DFT results

amorphous In-Ga-Zn-O (In:Ga:Zn = 4:1:1), In atom (with a share of the trapped electrons; neighbours O at 2.11, 2.15, 2.17 and 2.31 Å; nearest metal In at 2.97 Å; 2.84 Å from the defect) at interstitial H (charge -1; as a hydroxyl; nearest metals In at 2.4 Å, Zn at 2.6 Å, In at 2.8 Å, In at 2.8 Å and In at 3.1 Å)
functional: LAK ΔSCF on r2SCAN geometries
remark: not checked against measurements; a learned potential made the glass; metals trap two of the electrons, and in HSE06 such forms are almost never as stable as charge +1; includes a lasting rearrangement of the glass; without the cell's charged background, about 0.2 eV higher per unit of positive charge
In 3d chemical shift in binding energy, referenced to the average of all In sites in the defect-free film: -0.44 eV

amorphous indium gallium oxide with an atomic In:Ga ratio of 3:1, In atom (with a share of the trapped electrons; neighbours O at 2.14, 2.17, 2.19 and 2.22 Å; nearest metal In at 2.71 Å; 3.7 Å from the defect) at an O vacancy holding one H (charge -1; as H on metal; the missing O was bonded to 2 In and 2 Ga; nearest metals Ga at 2.0 Å, In at 2.2 Å, In at 2.4 Å, Ga at 2.5 Å and Ga at 3.3 Å)
functional: LAK ΔSCF on r2SCAN geometries
remark: not checked against measurements; a learned potential made the glass; it may ionize in a larger cell; metals trap two of the electrons, and in HSE06 such forms are almost never as stable as charge +1; includes a lasting rearrangement of the glass; without the cell's charged background, about 0.2 eV higher per unit of positive charge
In 3d chemical shift in binding energy, referenced to the average of all In sites in the defect-free film: -0.59 eV

amorphous HfO2 on amorphous InGaZnO4, In atom (bonded to 5 O at 2.06 to 2.24 Å; 2.6 Å from the defect's centre; 4.1 Å into the amorphous InGaZnO4 from the interface) at an O vacancy (charge +2; 6.5 Å into the amorphous InGaZnO4 from the interface) in a stack
functional: r2SCAN ΔSCF on HSE06 geometries
remark: atoms' shifts narrowly missed their lab check; one small model of the interface
core-level shift (CLS) of In 3d from its mean binding energy inside the pristine (defect-free) amorphous InGaZnO4: 0.60 eV

amorphous In-Ga-Zn-O (In:Ga:Zn = 1:4:1), In atom (with a share of the trapped electrons; neighbours O at 2.08, 2.16, 2.35 and 2.42 Å; nearest metal Ga at 2.67 Å; 1.68 Å from the defect) at an O vacancy (charge 0; the missing O was bonded to 1 In and 1 Ga; nearest metals Ga at 1.6 Å, In at 1.7 Å, Ga at 2.8 Å, Zn at 3.0 Å and Ga at 3.7 Å)
functional: LAK ΔSCF on r2SCAN geometries
remark: not checked against measurements; a learned potential made the glass
In 3d chemical shift in binding energy, referenced to the average of all In sites in the defect-free film: -0.26 eV

amorphous indium gallium oxide with an atomic In:Ga ratio of 1:2, In atom (with a share of the trapped electrons; neighbours O at 2.32, 2.33, 2.38, 2.43 and 2.61 Å; nearest metal In at 3.11 Å; 3.54 Å from the defect) at interstitial H (charge -1; as a hydroxyl; nearest metals Ga at 2.5 Å, In at 2.6 Å, Ga at 2.7 Å, In at 2.7 Å and In at 3.5 Å)
functional: HSE06 ΔSCF on r2SCAN geometries
remark: not checked against measurements; a learned potential made the glass; metals trap two of the electrons, and in HSE06 such forms are almost never as stable as charge +1; includes a lasting rearrangement of the glass; without the cell's charged background, about 0.2 eV higher per unit of positive charge
In 3d chemical shift in binding energy, referenced to the average of all In sites in the defect-free film: -0.35 eV

amorphous InGaZnO4 of low density (4.75 g/cm³), In atom (neighbours O at 2.12, 2.15, 2.17, 2.25 and 2.43 Å; H at 1.91 Å; nearest metal Zn at 3.01 Å; 1.91 Å from the defect) at an O vacancy holding two H (charge 0; as two H on metals; the missing O was bonded to 2 In and 1 Ga; nearest metals Ga at 1.7 Å, In at 2.0 Å, In at 2.4 Å, Ga at 3.3 Å and Zn at 3.8 Å)
functional: LAK ΔSCF on r2SCAN geometries
remark: not checked against measurements; a learned potential made the glass
In 3d chemical shift in binding energy, referenced to the average of all In sites in the defect-free film: -0.12 eV

Al2O3 film on the As-terminated In0.5Ga0.5As(001) substrate, In atom (bonded to 3 As at 2.55 to 2.56 Å; 4.2 Å from the defect's centre; 5.7 Å into the In0.5Ga0.5As from the interface) at O on As's site with added H (charge +2; 3.0 Å into the In0.5Ga0.5As from the interface) in a stack
functional: r2SCAN ΔSCF on HSE06 geometries
remark: atoms' shifts narrowly missed their lab check; one small model of the interface; the alloy is an ordered stand-in
change in the same atom's In 3d binding energy on introducing the defect: 0.79 eV

amorphous In-Ga-Zn oxide (In:Ga:Zn = 3:1:2), In atom (with a share of the trapped electrons; neighbours O at 2.23, 2.25, 2.28 and 2.30 Å; nearest metal Zn at 3.10 Å; 1.66 Å from the defect) at an O vacancy holding one H (charge -1; as H on metal; the missing O was bonded to 3 In and 1 Zn; nearest metals In at 1.7 Å, In at 2.1 Å, In at 2.5 Å, In at 2.7 Å and Zn at 3.7 Å)
functional: HSE06 ΔSCF on r2SCAN geometries
remark: not checked against measurements; a learned potential made the glass; it may ionize in a larger cell; metals trap two of the electrons, and in HSE06 such forms are almost never as stable as charge +1; without the cell's charged background, about 0.2 eV higher per unit of positive charge
In 3d chemical shift in binding energy, referenced to the average of all In sites in the defect-free film: -0.53 eV

amorphous indium gallium oxide with an atomic In:Ga ratio of 1:1, In atom (with a share of the trapped electrons; neighbours O at 2.12, 2.16, 2.20 and 2.24 Å; nearest metal In at 2.87 Å; 2.98 Å from the defect) at interstitial H (charge -1; as a hydroxyl; nearest metals In at 2.7 Å, In at 2.7 Å, Ga at 2.9 Å, In at 3.0 Å and In at 3.0 Å)
functional: HSE06 ΔSCF on r2SCAN geometries
remark: not checked against measurements; a learned potential made the glass; metals trap two of the electrons, and in HSE06 such forms are almost never as stable as charge +1; without the cell's charged background, about 0.2 eV higher per unit of positive charge
In 3d chemical shift in binding energy, referenced to the average of all In sites in the defect-free film: -0.56 eV

monoclinic HfO2 (space group P21/c), In on Hf's site next to a vacancy of O, charge -1, on the O site with 3 Hf at 2.04 to 2.14 Å, atom: In with 4 O at 2.18 to 2.45 Å, part of the defect
functional: PBEsol ΔSCF on r2SCAN geometries
remark: such values missed their lab check, which had only other elements
In 3d core-level shift with respect to In_Hf in the -1 charge state: -0.23 eV

amorphous indium zinc oxide with an atomic In:Zn ratio of 2:1, In atom (neighbours O at 2.05, 2.15, 2.17 and 2.24 Å; H at 1.92 Å; nearest metal In at 3.11 Å; 1.92 Å from the defect) at an O vacancy holding one H (charge -1; as H on metal; the missing O was bonded to 3 In; nearest metals In at 2.0 Å, In at 2.0 Å, In at 2.2 Å, In at 3.3 Å and In at 3.8 Å)
functional: LAK ΔSCF on r2SCAN geometries
remark: not checked against measurements; a learned potential made the glass; the structure isn't a minimum in HSE06; it may ionize in a larger cell; metals trap two of the electrons, and in HSE06 such forms are almost never as stable as charge +1; includes a lasting rearrangement of the glass; without the cell's charged background, about 0.2 eV higher per unit of positive charge
In 3d chemical shift in binding energy, referenced to the average of all In sites in the defect-free film: 0.03 eV

amorphous In-Ga-Zn-O (In:Ga:Zn = 2:1:1), In atom (with a share of the trapped electrons; neighbours O at 2.04, 2.08, 2.20 and 2.22 Å; nearest metal Zn at 2.64 Å; 2.11 Å from the defect) at an O vacancy (charge 0; the missing O was bonded to 3 In and 1 Zn; nearest metals Zn at 1.7 Å, In at 2.1 Å, In at 2.1 Å, In at 2.6 Å and In at 3.5 Å)
functional: r2SCAN ΔSCF
remark: not checked against measurements; a learned potential made the glass
In 3d chemical shift in binding energy, referenced to the average of all In sites in the defect-free film: -0.18 eV